First-principles data

r2SCAN run on monoclinic W₂Rh₄Pt₃ in C2/m, No. 12 finished: ε_2 at 0.5 eV excluding the intraband (Drude) term = 162, ε_2 at 0.75 eV excluding the intraband (Drude) term = 90, ε_2 at 1 eV excluding the intraband (Drude) term = 64, ε_2 at 1.25 eV excluding the intraband (Drude) term = 49, ε_2 at 1.5 eV excluding the intraband (Drude) term = 47, ε_2 at 2 eV excluding the intraband (Drude) term = 37
r2SCAN run on tetragonal UMn₂Ge₂ in I4/mmm, No. 139 finished: minimum manganese–germanium bond distance d_min = 2.51 Å, minimum uranium–germanium bond distance d_min = 3.15 Å
r2SCAN run on cubic EuPt₄Ag in F4̄3m, No. 216 finished: cell volume per atom = 18.2 Å3/atom
r2SCAN run on monoclinic Tm₂Cr₂C₃ in C2/m, No. 12 (remark: 4f moments left out) finished: fractional change in magnetic moment per fractional change in volume = 4.78, bulk modulus (K) = 163 GPa
r2SCAN run on RhIrIn4 in P4/mmm finished: minimum iridium–indium bond distance d_min = 2.75 Å, minimum rhodium–indium bond distance d_min = 2.75 Å
r2SCAN run on orthorhombic La₃Cu₂Al₂ in Immm, No. 71 finished: unscreened Drude plasma energy = 2.71 eV, minimum principal-axis bare plasma energy ħω_p,min = 2.08 eV, lowest volume plasmon energy E_p = 12.18 eV, negative of the ratio of the real to the imaginary part of the permittivity at 633 nm = 0.38, solar absorptance of an opaque sample = 38 %, visible light transmission (VLT) through a 10 nm film = 28 %
r2SCAN+rVV10 run on monoclinic Ba₂CaSnTe₄ in P2/m, No. 10 finished: energy above the ground-state hull = 48 meV atom⁻¹, cohesive energy of the solid = 4.08 eV per atom, theoretical density = 5.23 g/cm³, ΔE_f with SOC = -1.552 eV per atom
r2SCAN run on α-NaHg finished: orbital-resolved DOS at E_F for Hg 5d (eV⁻¹ per Hg atom) = 0.005